DFT (PBEsol) predicts that cubic Li₃SbS₄ (lithium thioantimonate) (I4̄3m, #217) has a directional harmonic mean hole mass ⟨1/m_h*⟩⁻¹ of 0.669 m0.

optB88-vdW gives rhombohedral SrFe₂HfO₆ (R3, #146) (remark: doubtful) a directional harmonic mean hole mass ⟨1/m_h*⟩⁻¹ of 2.880 m0.

r2SCAN meta-GGA gives monoclinic NaLaScNbO₆ (C2/m, #12) (uniaxial ε_[100] = +3%, ε_⊥ = 0) (remark: doubtful) a directional harmonic mean hole mass ⟨1/m_h*⟩⁻¹ of 3.622 m0.

DFT (PBE) gives monoclinic ordered SnGe₀.₅Si₁.₅N₄ (C2, #5) ((001) in-plane biaxial strain of -1.6%) (remark: doubtful) a directional harmonic mean hole mass ⟨1/m_h*⟩⁻¹ of 1.427 m0.